Computed values

## substitutional Al at a lattice site 2.2 Å below the stepped Ir(211) surface
r2SCAN+rVV10 on rescaled rev-vdW-DF2 geometries results
remark: the same calculation in rev-vdW-DF2 missed its lab check on pure metals
Al-for-Ir substitution energy vs. solid aluminum and iridium: -2.04 eV
E$_{seg}$ (vs. equivalent site 4.6 Å deep, negative when this site is preferred): -0.61 eV

## Ta substituting for one Ru atom in the outermost plane of stepped Ru(10$\bar{1}$5)
r2SCAN+rVV10 on rescaled rev-vdW-DF2 geometries results
remark: the same calculation in rev-vdW-DF2 missed its lab check on pure metals
Ta-for-Ru substitution energy vs. solid tantalum and ruthenium: -1.03 eV
E$_{seg}$ (vs. equivalent site 3.9 Å deep, negative when this site is preferred): -0.09 eV

## Ru_Si defect in the topmost plane of the Si-terminated (011) surface of PtSi, shortest axis b, longest axis c, ruthenium relaxes out of the lattice site
rev-vdW-DF2 results
remark: this method missed its lab check on pure metals
Ru-for-Si substitution energy vs. solid ruthenium and silicon: 2.36 eV
E$_{seg}$ (vs. equivalent site 5.1 Å deep, negative when this site is preferred): -0.37 eV

## Rh(100) with one top-layer Rh atom replaced by Zn
RPBE on rescaled rev-vdW-DF2 geometries results
remark: the same calculation in rev-vdW-DF2 missed its lab check on pure metals
Zn-for-Rh substitution energy vs. solid zinc and rhodium: -1.02 eV
E$_{seg}$ (vs. equivalent site 3.7 Å deep, negative when this site is preferred): -0.64 eV

## As substituting for one Ru atom at a depth of 2.1 Å in Al/Ru-terminated RuAl(110)
RPBE on rescaled rev-vdW-DF2 geometries results
remark: the same calculation in rev-vdW-DF2 missed its lab check on pure metals
energy change on replacing one ruthenium atom with arsenic drawn from gaseous AsH$_{3}$ less 3/2 H$_{2}$, the removed atom going to solid ruthenium: 0.48 eV
E$_{seg}$ (vs. equivalent site 4.2 Å deep, negative when this site is preferred): -0.47 eV

## As in place of one Si atom 4.5 Å below the Si-terminated hexagonal MoSi2(10-11) surface
BEEF-vdW on rescaled rev-vdW-DF2 geometries results
remark: the same calculation in rev-vdW-DF2 missed its lab check on pure metals
energy change on replacing one silicon atom with arsenic drawn from gaseous AsH$_{3}$ less 3/2 H$_{2}$, the removed atom going to solid silicon: 0.28 eV

## W in place of one Al atom 2.7 Å below the Al-terminated γ-TiAl(110) surface, indices of the four-atom cell
RPBE on rescaled rev-vdW-DF2 geometries results
remark: the same calculation in rev-vdW-DF2 missed its lab check on pure metals
W-for-Al substitution energy vs. solid tungsten and aluminum: 0.98 eV
E$_{seg}$ (vs. equivalent site 5.5 Å deep, negative when this site is preferred): 0.08 eV

## one tantalum atom incorporated in delta-phase Ni$_{2}$Si at the silicon lattice site 3.5 Å below the (100) surface terminated by nickel, crystal axes b, a, c in order of increasing length
BEEF-vdW on rescaled rev-vdW-DF2 geometries results
remark: the same calculation in rev-vdW-DF2 missed its lab check on pure metals; the clean slab may be magnetic; metastable, as a structure with a displaced host atom lies lower
Ta-for-Si substitution energy vs. solid tantalum and silicon: 1.67 eV

## Mg in place of one Si atom 3.1 Å below the Si-terminated C54-TiSi2(111) surface, axes a < b < c
BEEF-vdW on rescaled rev-vdW-DF2 geometries results
remark: the same calculation in rev-vdW-DF2 missed its lab check on pure metals; the clean surface is partly reconstructed
Mg-for-Si substitution energy vs. solid magnesium and silicon: 1.23 eV
E$_{seg}$ (vs. equivalent site 4.4 Å deep, negative when this site is preferred): -0.19 eV

## W(100) slab with a single Sb-for-W substitution at 1.5 Å depth
rev-vdW-DF2 results
remark: this method missed its lab check on pure metals
energy change on replacing one tungsten atom with antimony drawn from gaseous SbH$_{3}$ less 3/2 H$_{2}$, the removed atom going to solid tungsten: 0.29 eV
E$_{seg}$ (vs. equivalent site 4.6 Å deep, negative when this site is preferred): -0.78 eV

## substitutional Hf at the Mo site 4.1 Å below the Si-terminated Mo$_{3}$Si(110) surface
RPBE on rescaled rev-vdW-DF2 geometries results
remark: the same calculation in rev-vdW-DF2 missed its lab check on pure metals
Hf-for-Mo substitution energy vs. solid hafnium and molybdenum: -0.04 eV

## Mg replacing one Rh atom at a depth of 0.5 Å in Si-terminated RhSi(011) (MnP structure), shortest axis b, longest axis c, magnesium relaxes out of the lattice site
rev-vdW-DF2 results
remark: this method missed its lab check on pure metals
Mg-for-Rh substitution energy vs. solid magnesium and rhodium: 1.03 eV
E$_{seg}$ (vs. equivalent site 3.3 Å deep, negative when this site is preferred): -0.63 eV